r²SCAN run on PdCuZn2 (space group Fm-3m) finished: net moment = 0.00 μB per atom
r²SCAN run on tetragonal ordered TlI0.5Br0.5 (space group I4_1/amd, No. 141) finished: net moment = 0.00 μB per atom
GGA-PBE run on tetragonal V7Ir9 (space group I4/mmm, No. 139) finished: net moment = 0.10 μB per atom
HSE run on tetragonal ZnBeSe2 (space group I-42d, No. 122) finished: net moment = 0.00 μB per atom
r²SCAN run on rhombohedral K6Cu6AlF21 (space group R-3, No. 148) finished: net moment = 0.00 μB per atom
r²SCAN run on CsPtSn4 (space group I4/mcm) finished: net moment = 0.00 μB per atom
r²SCAN+rVV10 run on hexagonal Mg7Bi (space group P-6m2, No. 187) finished: net moment = 0.00 μB per atom
r²SCAN run on orthorhombic HgCr2Se4 (space group Imma, No. 74) finished: net moment = 0.86 μB per atom [measured: HgCr2Se4 (spinel, Fd-3m): saturation moment per atom = 0.771 μB (4 K)]
r²SCAN run on trigonal Na2Cu7S6 (space group P3m1, No. 156) finished: net moment = 0.00 μB per atom
r²SCAN+U+rVV10 run on triclinic (NO2)CoNF4 (space group P-1, No. 2) finished: net moment = 0.00 μB per atom
GGA-PBE run on cubic VAu3 (space group Pm-3m, No. 221) finished: net moment = 0.00 μB per atom
GGA-PBE run on monoclinic DyAu2Ga (space group P2_1/c, No. 14) (remark: 4f moments left out) finished: net moment = 0.00 μB per atom
r²SCAN+U run on monoclinic LiMnPd2O6 (space group C2/m, No. 12) (remark: the magnetic order is undecided) finished: net moment = 0.40 μB per atom
r²SCAN+rVV10 run on Tl2PdSe2 (space group Pbam) finished: net moment = 0.00 μB per atom
r²SCAN run on hexagonal NaCu3S3 (space group P-6m2, No. 187) (remark: the magnetic order is undecided) finished: net moment = 0.13 μB per atom
r²SCAN+rVV10 run on orthorhombic BaInS2Cl (space group C222_1, No. 20) finished: net moment = 0.00 μB per atom
r²SCAN+rVV10 run on triclinic Au3Cl3F4 (space group P-1, No. 2) finished: net moment = 0.00 μB per atom
r²SCAN run on hexagonal LaMnNi4 (space group P-6m2, No. 187) finished: net moment = 0.83 μB per atom
r²SCAN run on orthorhombic VReB (space group Ima2, No. 46) finished: net moment = 0.00 μB per atom
GGA-PBE run on orthorhombic YCoGa2 (space group Cmcm, No. 63) finished: net moment = 0.00 μB per atom
r²SCAN run on MgBeF4 (space group P6222) finished: net moment = 0.00 μB per atom
HSE run on RbAg2NbO4 (space group I-42m) finished: net moment = 0.00 μB per atom
r²SCAN+U run on tetragonal Mn2SiO4 (space group I-42m, No. 121) finished: net moment = 0.00 μB per atom
GGA-PBE run on tetragonal ThTi2Si2C (space group P4/mmm, No. 123) finished: net moment = 0.00 μB per atom
r²SCAN run on orthorhombic RbCuS2 (space group Cmcm, No. 63) finished: net moment = 0.00 μB per atom
GGA-PBE run on monoclinic CrFe5N2 (space group C2, No. 5) finished: net moment = 1.12 μB per atom
r²SCAN run on monoclinic Ba2CuWO6 (space group C2/c, No. 15) finished: net moment = 0.00 μB per atom
r²SCAN+rVV10 run on cubic Tl3SbS4 (space group I-43m, No. 217) finished: net moment = 0.00 μB per atom
GGA-PBEsol run on orthorhombic Li3Mg2Cr3O8 (space group F222, No. 22) finished: net moment = 0.00 μB per atom
GGA-PBE run on ReB (space group Cmcm) finished: net moment = 0.00 μB per atom
GGA-PBE run on ScVN2Cl2 (space group P21/m) finished: net moment = 0.00 μB per atom
r²SCAN run on rhombohedral ScVWO7 (space group R3m, No. 160) finished: net moment = 0.00 μB per atom